A-type Y2O3 (P-3m1), neutral O vacancy (6-fold site), 30-atom cell; HSE06; calculated widest gap near the Fermi level: 3.126 eV; calculated gap between filled and empty levels: 2.224 eV [experimental value: undoped Y2O3 (Ia-3): band gap 5.7 eV]